Computed values

crystal  space group  theory  formation energy from the elements [eV per atom]
SrZnHf2N4  Cmcm, no. 63  r2SCAN  -1.42
Bi2InS4  Pbam, no. 55  r2SCAN+rVV10  -0.44